DFT results

Al(CH3CH(CH2)CH3)2(acac)* → Al(CH3CH(CH2)CH3)(acac)* + CH3CH(CH2)CH3* on the Al/Rh-terminated RhAl(110) surface, acac: acetylacetonate; rev-vdW-DF2 (remark: this method puts whole depositions too far uphill); energy of reaction with all species adsorbed separately -0.52 eV
bimolecular gas-phase exchange MoF5 + AlH3 → MoHF4 + AlH2F; ωB97X-D3(BJ); ΔS_r(T = 298 K, P = 1 bar) 10.4 J/(mol K); zero-point vibrational energy contribution to the heat of reaction 6.1 kJ mol⁻¹